DFT results

We ran r²SCAN+rVV10 and HSE06 on Eu4OBr6 (P63mc) and found that its elastic tensor component C11 is 62.9 GPa, its elastic tensor component C12 is 29.6 GPa, its elastic tensor component C13 is 25.4 GPa, its elastic tensor component C33 is 56.5 GPa and its elastic tensor component C44 is 14.0 GPa.
We ran r²SCAN+rVV10 and r²SCAN on Tl3TaSe4 (I-43m) and found that its elastic tensor component C11 is 51.4 GPa, its elastic tensor component C12 is 13.2 GPa and its elastic tensor component C44 is 3.8 GPa.
We ran r²SCAN+rVV10 and r²SCAN on Sr3SnS4 (Pmm2) and found that its elastic tensor component C44 is 18.0 GPa, its elastic tensor component C55 is 50.3 GPa and its elastic tensor component C66 is 21.1 GPa.
We ran r2SCAN on beta-lanthanum scandium borate and found that its elastic tensor component C11 is 296 GPa, its elastic tensor component C12 is 161 GPa, its elastic tensor component C13 is 107 GPa, its elastic tensor component C33 is 181 GPa, its elastic tensor component C44 is 45.0 GPa and its elastic tensor component C14 is 34.1 GPa.